DFT results

a-InGaZnO4 at a low density of 5.53 g/cm³, O atom (bonded to 3 Ga; 2.66 Å from the defect) at an O vacancy holding one H (charge +1; as H on metal; the missing O was bonded to 1 Ga and 3 Zn; nearest metals Ga at 1.9 Å, Zn at 2.1 Å, Zn at 2.7 Å, Zn at 3.3 Å and Zn at 3.4 Å) | DFT (r2SCAN) (remark: not checked against measurements; a learned potential made the glass; without the cell's charged background, about 0.2 eV higher per unit of positive charge; with the core hole its sign may differ) | initial-state O 1s core-level shift (CLS) from the mean O binding energy in the defect-free film: 0.06 eV | initial-state ΔBE(O 1s) vs. the same atom without the defect: 0.17 eV